Calculated properties

Formula  Space group  Case  Theory  Remark  Result
CdAl2Se2Te2  C2  -  SevenNet-0 (machine-learned potential)  -  cell volume per atom 29.7 Å³/atom
Ga2Al2NSb3  P-4m2  -  DFT-PBEsol  -  electronic DOS in a window of about ±0.2 eV centered on the Fermi energy 0.224 states/eV per atom
CeLaCo2Si2  P4mm  (001) biaxial strain, ε = +1%  DFT-r2SCAN  doubtful  electronic DOS in a window of about ±0.2 eV centered on the Fermi energy 0.684 states/eV per atom; degree of spin polarisation around E_F -22.28 %; largest atomic spin magnetic moment 0.867 Bohr magnetons
In3Te4  R-3m  (0001) biaxial strain, ε = +2.4%  PBE+D3(BJ)  -  calculated band gap 0.00 eV